Relaxed structures from a DFT study of one triplet O2 molecule in amorphous Nb2O5

They can include metastable forms, forms that only their symmetry keeps from distorting, and reference structures, such as a clean host or a free molecule. Many lattices were held, and may come from another functional. Learned potentials proposed many of the starting structures, and made any amorphous part.

A cell of the film with one added O2 (30 Nb and 77 O atoms, net moment 2 μB), relaxed in r2SCAN+rVV10:
107
Lattice="11.1454 -0.0552 -0.0802 -0.0556 11.7971 -0.0985 -0.0822 -0.0988 11.8725" pbc="T T T"
Nb 3.683 3.131 -0.043
O 1.964 6.662 -0.014
O 8.304 10.374 0.105
O 8.362 2.363 0.307
O 4.604 4.924 0.315
Nb 9.332 8.766 0.708
O 0.238 0.202 0.807
O 2.174 2.286 0.818
Nb 3.608 6.847 0.78
O 5.47 10.466 0.775
O 2.78 11.348 1.139
O 7.535 4.827 1.306
O 9.501 6.926 1.324
O 3.499 8.6 1.36
O 4.883 2.86 1.57
O 0.295 5.165 1.641
Nb 5.842 4.81 1.809
O 7.695 8.606 1.929
O 10.263 9.83 2.046
O 5.428 6.674 2.075
Nb 3.922 10.332 2.135
O 2.902 5.589 2.243
Nb 10.724 11.58 2.543
O 9.353 0.829 2.611
Nb 9.318 5.588 2.612
O 9.506 3.653 2.658
O 7.048 2.07 2.949
O 4.835 0.192 3.008
O 1.294 7.753 3.035
O 1.123 1.083 3.17
Nb 6.626 7.981 3.24
Nb 5.184 1.932 3.346
Nb 1.459 5.823 3.421
O 5.187 9.165 3.367
O 5.624 4.219 3.646
O 7.745 6.174 3.587
O 2.638 10.039 3.583
Nb 8.699 2.452 3.824
O 10.587 6.011 3.835
O 3.431 2.457 4.043
O 1.2 4.057 4.229
Nb 1.641 2.271 4.459
O 10.674 11.275 4.521
Nb 2.12 8.488 4.574
O 7.902 3.71 4.917
O 2.418 6.561 4.877
O 7.262 8.739 4.871
O 10.421 2.105 4.997
O 5.633 6.861 4.962
O 8.206 0.788 5.096
O 5.701 1.646 5.248
Nb 6.461 5.153 5.189
O 0.664 8.806 5.705
O 3.735 8.763 5.728
Nb 5.598 8.748 5.919
Nb 9.97 0.533 5.991
O 1.758 1.408 6.14
O 5.906 10.71 6.245
O 5.242 4.372 6.331
Nb 6.643 0.616 6.446
O 7.664 5.658 6.638
O 9.868 10.466 6.921
O 8.393 0.604 7.426
Nb 0.251 9.386 7.473
O 5.923 8.105 7.573
O 10.888 1.066 7.67
O 1.677 10.508 7.744
O 3.249 2.959 7.802
O 5.865 1.368 8.026
Nb 1.888 1.717 8.05
Nb 4.832 4.098 8.231
Nb 8.147 5.408 8.408
O 0.835 3.265 8.538
O 6.63 4.005 8.547
O 9.314 6.826 8.525
O 0.601 7.924 8.53
O 3.355 0.508 8.639
O 4.382 5.774 8.683
O 9.297 3.852 8.77
Nb 9.161 11.269 8.773
O 3.708 8.62 8.987
O 10.333 9.759 9.209
Nb 3.085 10.327 9.173
O 7.59 10.665 9.286
Nb 10.498 2.573 9.452
O 6.894 6.346 9.526
Nb 5.371 7.471 9.473
Nb 5.087 1.07 9.768
O 4.834 10.9 9.811
O 9.562 0.941 9.978
O 1.174 1.243 10.018
Nb 10.396 7.79 9.996
O 4.683 3.009 10.068
O 6.215 8.835 10.415
O 10.777 5.966 10.536
O 2.056 10.549 10.63
O 8.717 8.005 10.812
O 6.469 0.689 10.937
O 2.285 4.122 11.047
O 10.838 3.311 11.108
O 4.478 7.056 11.076
O 3.71 1.137 11.232
O 7.959 2.945 11.215
Nb 6.534 10.526 11.226
O 10.981 8.531 11.633
Nb 0.686 4.992 11.736
Nb 1.691 0.519 11.777

A cell of the film with one added O2 (30 Nb and 77 O atoms, net moment 2 μB), relaxed in r2SCAN+rVV10:
107
Lattice="11.1454 -0.0552 -0.0802 -0.0556 11.7971 -0.0985 -0.0822 -0.0988 11.8725" pbc="T T T"
Nb 1.846 0.65 -0.016
Nb 3.679 3.206 0
Nb 0.769 5.234 0.004
O 8.346 10.421 0.089
O 1.951 6.755 0.285
O 4.636 4.986 0.352
Nb 9.408 8.806 0.688
O 5.555 10.634 0.794
O 0.279 0.24 0.85
O 2.208 2.327 0.89
Nb 3.693 6.872 0.864
O 7.58 4.763 1.238
O 2.816 11.359 1.185
O 9.533 6.96 1.302
O 3.677 8.656 1.358
O 4.919 2.912 1.578
Nb 5.927 4.807 1.826
O 0.314 5.237 1.804
O 7.751 8.629 1.948
O 10.297 9.856 2.039
O 5.503 6.695 2.083
Nb 4.029 10.379 2.166
O 2.996 5.591 2.377
Nb 10.749 11.622 2.548
O 9.383 0.873 2.628
Nb 9.436 5.66 2.663
O 9.529 3.726 2.774
O 7.077 2.126 2.932
O 4.884 0.257 3.029
O 1.51 7.801 3.054
O 1.12 1.11 3.241
Nb 6.703 7.988 3.255
Nb 5.214 1.994 3.385
O 5.298 9.206 3.354
Nb 1.546 5.879 3.518
O 7.784 6.139 3.582
O 2.789 10.105 3.63
O 5.675 4.234 3.674
Nb 8.689 2.475 3.862
O 10.64 6.182 3.901
O 3.447 2.524 4.031
O 1.195 4.113 4.317
Nb 1.672 2.336 4.498
O 10.682 11.265 4.536
Nb 2.269 8.552 4.619
O 7.354 8.72 4.908
O 7.886 3.677 5
O 2.422 6.612 5.021
O 5.703 6.869 5.012
O 8.196 0.774 5.095
O 10.419 2.123 5.064
O 5.719 1.654 5.267
Nb 6.473 5.147 5.258
O 0.731 9.004 5.555
O 3.879 8.779 5.771
Nb 9.982 0.53 5.972
Nb 5.745 8.736 6.006
O 1.789 1.552 6.195
O 5.141 4.365 6.311
O 6.022 10.707 6.299
Nb 6.682 0.64 6.48
O 7.582 5.532 6.784
O 9.587 10.382 6.852
Nb 0.077 9.48 7.276
O 8.438 0.755 7.469
O 11.032 0.654 7.622
O 6.113 8.074 7.645
O 1.7 10.269 7.8
O 5.795 1.333 8.027
O 2.974 3.166 7.951
O -0.084 7.85 7.996
Nb 1.728 1.779 8.14
Nb 4.644 4.182 8.181
O 0.449 3.192 8.555
O 6.421 3.904 8.592
Nb 7.937 5.224 8.614
O 4.371 5.896 8.591
O 3.225 0.605 8.666
O 9.198 6.536 8.791
Nb 9.172 11.295 8.759
O 3.906 8.791 8.915
Nb 3.086 10.435 9.139
O 9.028 3.731 9.228
O 2.003 6.646 9.154
O 10.393 9.844 9.195
O 7.594 10.696 9.273
Nb 5.376 7.56 9.54
O 6.772 6.263 9.707
Nb 5.125 1.167 9.824
Nb 10.409 2.606 9.839
O 1.741 7.673 9.769
O 4.865 11.042 9.831
Nb 10.259 7.82 9.869
O 9.548 0.917 10.068
O 1.126 1.375 10.146
O 4.539 3.081 10.075
O 6.193 8.896 10.528
O 10.859 6.072 10.6
O 2.1 10.638 10.631
O 8.67 8.075 10.747
O 6.559 0.85 10.936
O 4.314 7.083 11.023
O 2.236 4.232 11.158
Nb 6.588 10.643 11.228
O 3.745 1.192 11.301
O 10.783 3.392 11.44
O 10.94 8.56 11.553

A cell of the film with one added O2 (30 Nb and 77 O atoms, net moment 2 μB), relaxed in r2SCAN+rVV10:
107
Lattice="11.1454 -0.0552 -0.0802 -0.0556 11.7971 -0.0985 -0.0822 -0.0988 11.8725" pbc="T T T"
O 2.001 6.784 0.168
O 4.697 4.909 0.264
Nb 9.179 8.707 0.539
O 5.579 10.574 0.697
O 0.288 0.171 0.771
O 2.206 2.319 0.83
Nb 3.742 6.827 0.822
O 7.617 4.721 1.177
O 1.371 9.352 1.15
O 2.959 11.42 1.194
O 9.54 6.944 1.316
O 3.819 8.593 1.359
O 4.929 2.818 1.502
Nb 5.96 4.695 1.744
O 0.355 5.23 1.707
O 7.512 8.477 1.663
O 9.776 9.94 1.917
O 5.508 6.565 2.074
Nb 4.137 10.375 2.129
O 3.018 5.468 2.243
O 1.052 9.927 2.182
Nb 10.601 11.546 2.424
O 9.366 0.964 2.483
Nb 9.516 5.632 2.648
O 9.6 3.709 2.723
O 7.099 2.187 2.84
O 5.098 0.141 3.035
O 1.648 7.675 3.036
O 1.066 1.009 3.151
Nb 6.715 7.882 3.176
Nb 5.246 1.931 3.322
O 5.382 9.135 3.41
Nb 1.636 5.753 3.475
O 7.851 6.085 3.548
O 5.654 4.175 3.614
O 2.972 9.981 3.653
Nb 8.722 2.46 3.781
O 3.448 2.333 3.903
O 10.758 6.117 3.871
O 1.251 3.987 4.208
Nb 1.656 2.184 4.401
O 10.599 11.202 4.389
Nb 2.375 8.434 4.608
O 7.452 8.603 4.819
O 7.913 3.656 4.935
O 5.728 6.816 4.917
O 8.224 0.761 4.991
O 10.469 2.057 4.977
O 2.544 6.471 4.966
O 5.761 1.685 5.2
Nb 6.481 5.091 5.162
O 0.84 8.869 5.593
O 3.936 8.674 5.774
Nb 9.989 0.473 5.889
Nb 5.815 8.705 5.884
O 1.789 1.397 6.109
O 6.048 10.68 6.142
O 5.141 4.364 6.241
Nb 6.701 0.609 6.378
O 7.589 5.507 6.692
O 9.794 10.379 6.803
O 8.449 0.669 7.343
Nb 0.213 9.36 7.321
O 10.975 0.814 7.587
O 6.062 8.084 7.565
O 3.027 3.073 7.772
O 1.65 10.43 7.758
O 5.814 1.303 7.919
Nb 1.735 1.715 8.041
Nb 4.619 4.165 8.091
O 0.376 7.817 8.274
O 6.421 3.925 8.487
Nb 7.954 5.221 8.501
O 4.264 5.863 8.536
O 9.184 6.631 8.545
O 3.239 0.585 8.619
O 0.593 3.213 8.552
Nb 9.182 11.27 8.688
O 3.699 8.672 8.934
O 9.092 3.749 9.07
O 10.292 9.722 9.118
Nb 3.066 10.375 9.136
O 7.563 10.706 9.093
Nb 5.32 7.488 9.428
O 6.757 6.247 9.577
Nb 5.068 1.166 9.679
Nb 10.449 2.592 9.721
O 4.83 10.992 9.696
Nb 10.218 7.734 9.805
O 9.542 0.905 9.981
O 4.532 3.058 9.97
O 1.132 1.304 10.099
O 6.131 8.884 10.328
O 10.9 6.038 10.469
O 8.547 7.905 10.672
O 2.112 10.594 10.65
O 6.495 0.817 10.794
O 4.409 7.02 11.01
O 2.275 4.217 11.098
Nb 6.523 10.617 11.061
O 3.743 1.172 11.22
O 10.81 3.406 11.305
O 10.774 8.524 11.481
O 8.209 10.289 11.695
Nb 1.77 0.543 11.811
Nb 3.616 3.065 11.812
Nb 0.75 5.148 11.79

A cell of the film with one added O2 (30 Nb and 77 O atoms, net moment 2 μB), relaxed in r2SCAN+rVV10:
107
Lattice="11.7653 0.346 0.4624 0.3379 11.7713 0.1932 0.4582 0.1955 11.7374" pbc="T T T"
O 2.019 7.241 0.271
O 4.159 9.037 0.543
O 4.388 5.947 0.885
O 6.83 7.849 0.919
Nb 3.662 10.762 0.97
O 4.157 2.114 1.096
O 2.586 4.073 1.186
O 8.578 5.183 1.181
Nb 3.323 7.564 1.551
O 8.663 0.852 1.814
Nb 4.396 4.081 1.753
O 2.121 0.295 1.937
O 11.387 7.34 1.978
O 11.711 11.972 1.967
Nb 2.214 2.195 2.091
O 8.884 7.662 2.083
O 2.349 9.467 2.19
O 4.814 11.003 2.448
O 7.134 3.387 2.709
Nb 0.874 10.51 2.734
O 4.989 7.695 2.798
Nb 7.078 8.18 2.817
O 7.158 10.014 2.781
O 0.57 2.506 2.879
O 2.242 7.029 3.005
Nb 8.322 4.857 3.05
Nb 8.237 1.817 3.247
O 3.441 2.849 3.252
O 9.621 3.192 3.263
O 4.736 5.032 3.352
O 11.197 9.643 3.371
O 6.361 1.066 3.527
O 7.082 6.184 3.486
Nb 10.36 7.912 3.503
O 10.014 5.681 3.699
Nb 6.073 11.175 3.94
O 0.992 4.961 4.18
Nb 11.226 4.152 4.3
O 8.665 8.348 4.401
O 1.052 11.153 4.419
Nb 5.068 6.516 4.516
O 8.731 0.732 4.69
Nb 1.478 6.675 4.78
O 6.166 8.247 4.78
O 11.37 7.492 4.999
O 8.117 4.281 5.087
O 3.424 6.815 5.237
O 4.601 11.401 5.174
O 7.275 10.572 5.386
O 1.402 8.642 5.507
O 10.874 3.598 5.868
O 5.836 5.694 6.016
Nb 7.59 8.542 6.224
Nb 0.779 10.191 6.245
O 10.76 10.821 6.501
Nb 7.548 4.973 6.629
Nb 8.818 11.55 6.552
O 1.299 6.055 6.667
O 8.225 6.77 6.661
O 2.221 11.484 6.824
Nb 4.03 11.751 6.908
O 6.373 3.25 7.063
O 9.373 1.289 7.236
O 8.649 9.689 7.234
O 7.069 0.566 7.316
O 4.036 1.677 7.395
O 6.165 8.412 7.464
O 3.636 4.514 7.629
O 3.58 7.268 7.944
O 8.554 4.025 7.954
O 4.725 10.465 7.976
O 0.808 9.703 8.127
Nb 8.003 2.197 8.168
Nb 4.812 3.25 8.21
Nb 2.213 5.868 8.238
Nb 4.663 8.532 8.688
O 1.557 4.186 9.141
O 5.837 4.89 9.095
O 6.274 2.188 9.375
O 1.252 6.847 9.476
O 3.203 9.368 9.652
O 8.819 1.882 9.793
Nb 1.478 10.056 9.868
O 0.874 11.899 9.877
O 3.985 2.9 10.039
O 5.388 7.625 10.128
O 8.282 9.046 10.13
O 7.383 9.874 10.112
O 3.577 5.471 10.353
Nb 5.736 5.767 10.673
Nb 2.392 4.121 10.777
O 7.597 6.186 10.754
Nb 5.537 1.916 11.165
O 10.459 7.364 11.308
Nb 0.711 0.85 11.444
O 9.798 11.198 11.355
O 5.023 11.99 11.363
Nb 9.119 1.071 11.515
O 0.934 5.15 11.538
O 12.303 9.363 11.476
O 2.41 11.079 11.585
O 10.826 2.038 11.698
O 1.886 2.331 11.738
O 7.166 1.382 11.811
O 5.928 4.074 11.789
Nb 12.384 7.364 11.902
Nb 8.786 7.001 12.005

A cell of the film with one added O2 (30 Nb and 77 O atoms, net moment 2 μB), relaxed in r2SCAN+rVV10:
107
Lattice="11.7653 0.346 0.4624 0.3379 11.7713 0.1932 0.4582 0.1955 11.7374" pbc="T T T"
O 1.988 7.239 0.294
O 4.147 9.018 0.539
O 4.381 5.956 0.886
O 6.943 7.875 0.892
Nb 3.644 10.75 0.966
O 4.153 2.115 1.089
O 8.553 4.997 1.089
O 2.594 4.074 1.192
Nb 3.317 7.559 1.555
O 8.643 1.023 1.822
Nb 4.399 4.084 1.767
O 2.117 0.291 1.925
O 11.321 7.359 1.972
O 11.68 11.993 1.954
Nb 2.225 2.184 2.091
O 8.8 7.206 2.232
O 2.338 9.463 2.179
O 4.82 10.995 2.409
Nb 0.832 10.493 2.694
O 7.113 3.533 2.769
O 5.009 7.697 2.781
Nb 7.04 8.125 2.816
O 7.153 9.961 2.761
O 0.588 2.51 2.893
Nb 8.393 5.039 3.013
O 2.24 7.036 3.024
O 9.629 3.315 3.237
Nb 8.192 1.984 3.26
O 3.46 2.83 3.252
O 11.164 9.625 3.338
O 6.349 1.092 3.438
O 4.639 5.069 3.367
O 6.987 6.16 3.572
Nb 10.345 7.872 3.551
O 10.066 5.712 3.829
Nb 6.101 11.194 3.889
O 0.964 4.99 4.229
Nb 11.241 4.119 4.348
O 8.635 8.364 4.352
O 1.01 11.149 4.368
Nb 5.051 6.514 4.555
O 8.666 0.88 4.717
Nb 1.484 6.704 4.803
O 6.13 8.257 4.802
O 11.367 7.557 5.041
O 8.152 4.324 5.074
O 4.625 11.429 5.123
O 3.405 6.85 5.278
O 7.285 10.604 5.342
O 1.413 8.676 5.508
O 10.914 3.504 5.898
O 5.8 5.681 6.041
Nb 7.559 8.58 6.224
Nb 0.773 10.23 6.224
O 10.753 10.858 6.478
Nb 8.82 11.607 6.529
Nb 7.551 4.986 6.611
O 8.193 6.802 6.632
O 1.284 6.084 6.692
O 2.192 11.562 6.725
Nb 4.008 11.773 6.842
O 6.373 3.263 7.053
O 8.641 9.729 7.198
O 7.067 0.59 7.309
O 9.378 1.3 7.273
O 4.038 1.682 7.362
O 6.165 8.457 7.489
O 3.604 4.51 7.631
O 8.553 4.044 7.939
O 4.632 10.462 7.918
O 3.574 7.276 7.967
O 0.849 9.758 8.11
Nb 7.994 2.218 8.175
Nb 4.802 3.25 8.193
Nb 2.204 5.875 8.254
Nb 4.648 8.55 8.702
O 5.805 4.891 9.077
O 1.533 4.192 9.156
O 6.251 2.196 9.363
O 1.232 6.848 9.492
O 3.204 9.376 9.688
O 8.795 1.931 9.811
Nb 1.475 10.069 9.879
O 0.865 11.91 9.869
O 3.962 2.907 10.024
O 8.058 9.269 10.047
O 5.374 7.622 10.132
O 7.101 10.032 10.059
O 3.556 5.479 10.352
Nb 5.695 5.758 10.657
O 7.573 6.169 10.71
Nb 2.375 4.119 10.785
Nb 5.504 1.907 11.151
O 10.417 7.343 11.317
O 4.972 11.99 11.343
Nb 0.687 0.869 11.434
O 12.27 9.356 11.45
O 9.794 11.254 11.417
Nb 9.099 1.129 11.541
O 0.923 5.158 11.556
O 2.369 11.068 11.592
O 10.829 2.085 11.676
O 1.884 2.335 11.743
O 7.13 1.369 11.797
O 5.905 4.082 11.779
Nb 12.368 7.371 11.91
Nb 8.775 6.871 11.986

A cell of the film with one added O2 (30 Nb and 77 O atoms, net moment 2 μB), relaxed in r2SCAN+rVV10:
107
Lattice="11.7653 0.346 0.4624 0.3379 11.7713 0.1932 0.4582 0.1955 11.7374" pbc="T T T"
O 2.016 7.255 0.269
O 4.156 9.044 0.541
O 4.385 5.958 0.876
O 6.864 7.862 0.9
Nb 3.658 10.768 0.969
O 4.145 2.127 1.092
O 2.574 4.088 1.188
O 8.605 5.151 1.186
Nb 3.327 7.57 1.552
Nb 4.386 4.091 1.746
O 8.669 0.841 1.802
O 2.125 0.302 1.941
O 11.388 7.341 1.986
O 11.716 11.975 1.969
Nb 2.207 2.201 2.094
O 8.888 7.628 2.104
O 2.349 9.47 2.195
O 4.813 11.003 2.454
O 7.147 3.376 2.712
Nb 0.872 10.51 2.737
O 4.997 7.699 2.782
Nb 7.082 8.175 2.809
O 7.162 10.006 2.783
O 0.57 2.502 2.899
O 2.247 7.025 3.001
Nb 8.326 4.848 3.058
Nb 8.248 1.802 3.24
O 3.438 2.858 3.249
O 9.628 3.181 3.28
O 4.732 5.038 3.342
O 11.199 9.639 3.378
O 6.371 1.057 3.525
O 7.079 6.175 3.479
Nb 10.362 7.906 3.516
O 10.017 5.672 3.717
Nb 6.07 11.171 3.938
O 0.995 4.956 4.185
Nb 11.225 4.146 4.32
O 8.667 8.343 4.407
O 1.053 11.159 4.422
Nb 5.069 6.518 4.511
O 8.743 0.713 4.681
Nb 1.483 6.669 4.781
O 6.168 8.237 4.772
O 11.374 7.488 5.009
O 8.11 4.276 5.088
O 3.426 6.821 5.235
O 4.612 11.409 5.186
O 7.276 10.554 5.383
O 1.408 8.641 5.497
O 10.876 3.601 5.894
O 5.823 5.685 6.007
Nb 7.587 8.539 6.225
Nb 0.775 10.183 6.236
O 10.756 10.794 6.479
Nb 8.815 11.535 6.544
Nb 7.532 4.965 6.627
O 1.3 6.061 6.667
O 8.212 6.758 6.666
O 2.229 11.459 6.833
Nb 4.034 11.751 6.919
O 6.343 3.248 7.056
O 8.64 9.683 7.245
O 7.043 0.574 7.271
O 9.365 1.248 7.253
O 4.006 1.685 7.408
O 6.149 8.41 7.446
O 3.633 4.529 7.624
O 8.531 3.988 7.931
O 3.576 7.274 7.945
O 4.745 10.477 7.992
O 0.787 9.691 8.12
Nb 7.973 2.169 8.156
Nb 4.795 3.256 8.21
Nb 2.209 5.88 8.243
Nb 4.662 8.539 8.685
O 10.628 5.419 9.04
O 1.569 4.19 9.141
O 5.838 4.895 9.096
O 6.257 2.179 9.368
O 1.249 6.863 9.479
O 3.197 9.377 9.641
O 8.793 1.863 9.783
Nb 1.469 10.058 9.848
O 0.892 11.9 9.865
O 3.979 2.913 10.048
O 10.376 4.706 10.002
O 5.402 7.643 10.121
O 3.576 5.487 10.352
Nb 5.745 5.78 10.669
O 7.606 6.203 10.749
Nb 2.392 4.138 10.784
Nb 5.531 1.927 11.166
O 10.447 7.415 11.318
O 9.733 11.164 11.334
Nb 0.716 0.849 11.442
O 5.023 11.998 11.369
Nb 9.099 1.044 11.499
O 0.926 5.169 11.53
O 12.304 9.383 11.483
O 2.412 11.086 11.589
O 10.817 1.998 11.674
O 1.871 2.344 11.745
O 7.159 1.402 11.819
O 5.927 4.086 11.787
Nb 12.388 7.387 11.91
Nb 8.806 6.974 12.024

A cell of the film with one added O2 (30 Nb and 77 O atoms, net moment 2 μB), relaxed in r2SCAN+rVV10:
107
Lattice="11.7653 0.346 0.4624 0.3379 11.7713 0.1932 0.4582 0.1955 11.7374" pbc="T T T"
O 2.015 7.254 0.268
O 4.154 9.048 0.536
O 4.383 5.959 0.871
O 6.867 7.87 0.895
Nb 3.656 10.771 0.962
O 4.148 2.129 1.091
O 2.574 4.087 1.181
O 8.597 5.147 1.19
Nb 3.328 7.575 1.555
Nb 4.385 4.095 1.743
O 8.666 0.847 1.805
O 2.12 0.304 1.934
O 11.386 7.344 1.986
O 11.711 11.968 1.965
Nb 2.207 2.203 2.088
O 8.887 7.625 2.104
O 2.35 9.472 2.193
O 4.81 11.009 2.447
O 7.139 3.386 2.723
Nb 0.87 10.509 2.736
O 4.997 7.702 2.772
Nb 7.081 8.181 2.803
O 7.162 10.014 2.78
O 0.568 2.507 2.886
O 2.245 7.03 2.999
Nb 8.323 4.855 3.065
Nb 8.242 1.81 3.241
O 3.434 2.862 3.246
O 9.623 3.188 3.28
O 4.726 5.047 3.338
O 11.2 9.637 3.381
O 6.364 1.063 3.52
O 7.076 6.185 3.482
Nb 10.359 7.905 3.521
O 10.016 5.678 3.717
Nb 6.066 11.177 3.93
O 0.994 4.964 4.181
Nb 11.227 4.15 4.314
O 8.665 8.357 4.402
O 1.046 11.163 4.419
Nb 5.071 6.524 4.512
O 8.735 0.725 4.683
Nb 1.483 6.677 4.783
O 6.161 8.25 4.765
O 11.37 7.488 5.016
O 8.115 4.287 5.097
O 3.428 6.841 5.228
O 4.608 11.402 5.181
O 7.275 10.571 5.382
O 1.4 8.648 5.497
O 10.883 3.601 5.886
O 5.817 5.685 6.006
Nb 7.576 8.566 6.219
Nb 0.772 10.194 6.238
O 10.752 10.814 6.497
Nb 7.534 4.977 6.635
O 8.187 6.779 6.644
Nb 8.812 11.553 6.551
O 1.324 6.061 6.663
O 2.219 11.482 6.822
Nb 4.026 11.757 6.911
O 6.363 3.255 7.061
O 9.37 1.289 7.234
O 8.631 9.702 7.246
O 7.058 0.584 7.299
O 4.022 1.687 7.395
O 6.144 8.431 7.444
O 3.634 4.521 7.629
O 3.585 7.272 7.945
O 8.545 4.027 7.955
O 4.721 10.483 7.993
O 0.802 9.701 8.12
Nb 7.996 2.198 8.162
Nb 4.805 3.255 8.21
Nb 2.22 5.878 8.249
O 10.527 7.615 8.249
O 10.441 6.413 8.469
Nb 4.66 8.544 8.688
O 1.549 4.196 9.141
O 5.837 4.904 9.09
O 6.268 2.199 9.375
O 1.256 6.863 9.479
O 3.195 9.366 9.652
O 8.807 1.869 9.788
Nb 1.468 10.054 9.858
O 0.88 11.897 9.869
O 3.978 2.91 10.04
O 5.407 7.646 10.121
O 3.57 5.484 10.341
Nb 5.744 5.784 10.667
Nb 2.386 4.132 10.776
O 7.606 6.199 10.751
Nb 5.532 1.93 11.164
O 10.449 7.384 11.315
O 9.734 11.165 11.339
Nb 0.709 0.849 11.442
O 5.018 12.002 11.362
Nb 9.098 1.043 11.505
O 0.926 5.163 11.534
O 12.291 9.375 11.477
O 2.408 11.08 11.585
O 10.815 2.004 11.682
O 1.872 2.34 11.737
O 7.158 1.395 11.818
O 5.925 4.088 11.783
Nb 12.393 7.38 11.915
Nb 8.805 6.97 12.026

A cell of the film with one added O2 (30 Nb and 77 O atoms, net moment 2 μB), relaxed in r2SCAN+rVV10:
107
Lattice="11.7653 0.346 0.4624 0.3379 11.7713 0.1932 0.4582 0.1955 11.7374" pbc="T T T"
O 1.994 7.204 0.279
O 4.13 8.995 0.554
O 4.364 5.907 0.895
O 6.83 7.813 0.907
Nb 3.633 10.718 0.976
O 4.125 2.08 1.105
O 2.556 4.038 1.198
O 8.559 5.107 1.19
Nb 3.298 7.519 1.566
O 8.635 0.779 1.814
Nb 4.369 4.044 1.764
O 2.096 0.254 1.945
O 11.362 7.304 1.99
O 11.691 11.912 1.993
Nb 2.187 2.153 2.099
O 8.864 7.596 2.099
O 2.324 9.419 2.213
O 4.777 10.953 2.476
O 7.101 3.326 2.716
O 4.968 7.651 2.796
Nb 7.056 8.128 2.812
O 7.138 9.961 2.787
Nb 0.855 10.459 2.768
O 0.536 2.452 2.88
O 2.217 6.972 3.013
Nb 8.284 4.793 3.062
Nb 8.211 1.749 3.244
O 3.41 2.81 3.263
O 9.587 3.134 3.26
O 4.707 4.991 3.361
O 11.181 9.591 3.413
O 6.337 1.005 3.537
O 7.052 6.134 3.485
Nb 10.336 7.859 3.521
O 9.984 5.625 3.694
Nb 6.044 11.115 3.946
O 0.973 4.893 4.192
Nb 11.192 4.106 4.289
O 8.641 8.292 4.409
Nb 5.046 6.476 4.527
O 1.055 11.111 4.452
O 8.716 0.676 4.69
Nb 1.454 6.607 4.792
O 6.142 8.2 4.78
O 11.344 7.417 5.011
O 8.079 4.231 5.091
O 3.399 6.771 5.245
O 4.61 11.332 5.223
O 7.267 10.506 5.389
O 1.363 8.577 5.512
O 10.798 3.562 5.849
O 5.809 5.648 6.022
Nb 7.566 8.497 6.231
Nb 0.751 10.123 6.254
O 10.735 10.761 6.487
Nb 7.522 4.924 6.638
Nb 8.79 11.491 6.553
O 1.278 6.004 6.681
O 8.2 6.716 6.666
O 2.259 11.326 6.881
Nb 4.05 11.682 6.96
O 6.331 3.209 7.071
O 7.022 0.535 7.281
O 9.34 1.214 7.255
O 8.618 9.639 7.256
O 3.982 1.637 7.414
O 0.511 1.983 7.459
O 6.13 8.352 7.452
O 3.611 4.48 7.64
O 8.523 3.957 7.953
O 3.565 7.232 7.954
O 0.72 9.631 8.137
O 4.796 10.444 8.054
Nb 7.957 2.133 8.167
Nb 4.775 3.206 8.217
Nb 2.198 5.845 8.255
O 11.391 2.798 8.623
Nb 4.652 8.497 8.703
O 5.813 4.847 9.111
O 1.544 4.173 9.162
O 6.235 2.134 9.379
O 1.232 6.827 9.488
O 3.163 9.334 9.623
O 8.769 1.809 9.795
Nb 1.43 9.997 9.853
O 0.853 11.833 9.896
O 3.954 2.866 10.055
O 5.379 7.6 10.141
O 3.561 5.443 10.369
Nb 5.72 5.731 10.683
Nb 2.377 4.09 10.796
O 7.582 6.159 10.752
Nb 5.512 1.882 11.177
O 10.428 7.329 11.311
O 9.7 11.107 11.345
O 5.004 11.951 11.385
Nb 0.696 0.787 11.471
Nb 9.078 0.988 11.511
O 12.275 9.328 11.501
O 0.909 5.118 11.55
O 2.394 11.028 11.6
O 10.797 1.937 11.698
O 1.849 2.291 11.748
O 7.138 1.359 11.831
O 5.906 4.039 11.799
Nb 12.362 7.33 11.915
Nb 8.778 6.929 12.028
